Calculated properties

When a Br_O center (1-fold site) in BaTiV2O8 (P-3m1) (1 in every 24 substituted) is calculated with PBEsol (remark: doubtful: the cell isn't fully relaxed), the ΔE_sub is 1.95 eV.

We ran HSE06 on the (110) surface of YZr4Ru5 (P4/mmm) (4.6 Å film) and found that its DOS within ~0.2 eV of E_F is 0.595 states/eV per atom.